compound & symmetry & case & functional & formation energy [eV per atom] \\
\hline
YZnPS & R$\bar{3}$m, #166 & 2D sheet, 1-layer & rVV10 & -1.2 \\